Calculated properties

formula & space group & case & method & result \\
\hline
In2GaAlO6 & Cm & -2.4% biaxial strain in the (100) plane & mBJ & m$_e$* 0.36 m0 \\
TaZr$_2$W$_4$Al & P4/mmm & - & PBE & ΔE$_f$ 0.19 eV atom⁻¹ \\
HfRuSi & P$\bar{6}$2m & - & PBEsol & D(E) averaged from about 0.2 eV below to about 0.2 eV above E$_F$ 0.425 states/eV per atom \\
YLaCo$_2$Si$_2$ & P4mm & pressure: 4 GPa & PBEsol & D(E) averaged from about 0.2 eV below to about 0.2 eV above E$_F$ 0.769 states/eV per atom \\